1. VSn2S3Se3 [Cm, no. 8], 2D sheet, 1 layer: PBE+D3(BJ) density of states within about 0.2 eV of the Fermi level 0.365 states/eV per atom, spin polarisation near the Fermi level 69.90 %, largest spin moment on one atom 1.042 μB
2. BaScO2I [Cmcm], (100) surface, 12.1 Å film: PBEsol surface energy 0.98 J/m²
3. paraelectric antimony sulphoiodide, magnesium substitutional on antimony (Mg_Sb), 1 in 8: r2SCAN+D3(BJ) lattice constant a 8.690 Å, lattice constant b 3.997 Å, lattice constant c 10.38 Å, mean distance from the doped site to its 3 nearest neighbours 2.539 Å, change in volume per atom -0.294 %
4. PdTe2 (palladium ditelluride) [Pa-3, no. 205], neutral palladium monovacancy (V_Pd), 24-atom cell: PBE mean outward shift of the defect site's first shell of neighbours -0.012 Å, largest shift of a host atom 0.073 Å
5. Ti2AsPCl2 [Pm]: PET-MAD-S 1.6+D3(BJ) (machine-learned potential) volume 20.3 Å³ per atom
6. Ta2NbGe6 (001) [C222, no. 21], 20.2 Å film: RPBE work function 4.20 eV
7. Li2HfWO6 [R3, no. 146]: PBE lattice constant a 5.207 Å, lattice constant c 13.94 Å, density 7.186 g/cm³, mean distance to the nearest neighbour 1.966 Å, mean distance from Li to its 3 nearest neighbours 2.057 Å
8. ordered Li2GeSe2.5S0.5 [P1, no. 1]: PET-MAD-S 1.6 (machine-learned potential) volume 23.1 Å³ per atom
9. WMoSe2Te2 [P3m1], neutral Se-on-Te antisite (next to 3 Mo), 24-atom cell: rev-vdW-DF2 theoretical widest gap near the Fermi level 0.561 eV, theoretical gap between filled and empty levels 0.561 eV
10. YNiAl (10-10) [P-62m, no. 189], 6.0 Å film: WC theoretical band gap 0.00 eV
11. cuprostibite (dicopper antimonide), (100) facet, 9.9 Å film: PBEsol mean distance to the nearest neighbour 2.527 Å, distance between the film's outermost nuclei 8.082 Å, shortest distance between two atoms 2.459 Å
12. Si5C3 [P-43m, no. 215]: PBE volume 12.8 Å³ per atom
13. InCu7O4 [C2/m, no. 12], nitrogen substitutional on oxygen (N_O) (3-fold site), 1 in 8: r2SCAN lattice constant a 6.562 Å, lattice constant b 5.824 Å, lattice constant c 8.843 Å, mean distance from the doped site to its 3 nearest neighbours 1.813 Å, change in volume per atom -1.786 %
14. PbSi3CGe3 [Cm], (010) surface, 7.7 Å film: MACE-MPA-0 (machine-learned potential) surface energy 0.64 J/m²
15. ordered GaP0.5As0.5, film with its surfaces parallel to the (100) planes, about 8 Å thick ({11-20} on the underlying hexagonal axes): PBE lattice constant a 6.528 Å, lattice constant b 6.868 Å, mean distance to the nearest neighbour 2.376 Å, height between the outermost atoms 6.552 Å
16. B2CSe [R3m, no. 160]: rev-vdW-DF2 hole mass (harmonic mean over directions) 0.364 m_e
17. KHg2 (110) [Imma, no. 74], 8.6 Å film: r2SCAN surface energy 0.29 J/m²
18. YTaBr5Cl3 [P1, no. 1]: PET-OMat-S+D3(BJ) (machine-learned potential) volume 31.2 Å³ per atom
19. Al4B4N4As3P [P-6m2, no. 187]: PBE+D4 (remark: doubtful: it includes the strain energy of another functional's geometry) energy of mixing from AlBNAs and AlBNP in the P-6m2 structure -3.559 meV/atom
20. TiCoSi [Pnma], (010) surface, 5.5 Å film: PBEsol surface energy 2.76 J/m²
21. B27-titanium monoboride (010), 7.6 Å film: PBE (remark: doubtful: it includes the strain energy of another functional's geometry) surface energy 3.15 J/m²
22. t-tellurium (0001), 17.9 Å film: PBE (remark: doubtful: it includes the strain energy of another functional's geometry) surface energy 0.28 J/m²
23. CoNiPtSi6 [Imm2, no. 44]: SevenNet-l3i5 (machine-learned potential) volume 14.0 Å³ per atom
24. 2H-tungsten(IV) telluride, 2D sheet, 4 layers: rev-vdW-DF2 cleavage energy 0.38 J/m²
25. ordered Sn0.5Ge0.5Se0.25Te0.75 (010) [Cm, no. 8], 4.3 Å film: HSE06@PBE electron affinity 3.69 eV
26. In2AlPAs2 [Cm]: PET-MAD-S 1.6+D3(BJ) (machine-learned potential) elastic Debye temperature 290.3 K
27. rock-salt rubidium hydride, neutral hydrogen monovacancy (V_H), 32-atom cell, H-rich: PBE+D3(BJ) (remark: doubtful: it includes the strain energy of another functional's geometry) formation energy 1.42 eV
28. β-tritin tetranitride (0001), 5.2 Å film: PBE surface energy 1.56 J/m²
29. rock-salt silver monobromide [Fm-3m, no. 225]: r2SCAN highest zone-centre vibration of the computed cell 129.6 cm⁻¹
30. Co3RhAg2Cu2 [P1, no. 1]: PBEsol mean distance from Rh to its 12 nearest neighbours 2.636 Å
31. CdCl2 [R-3m], sheet, 3 layers: PBE+D3(BJ) electron affinity 4.27 eV
32. TaW (110) [Cmme, no. 67], 7.9 Å film: r2SCAN mean distance to the nearest neighbour 2.640 Å, distance between the film's outermost nuclei 6.463 Å, shortest distance between two atoms 2.525 Å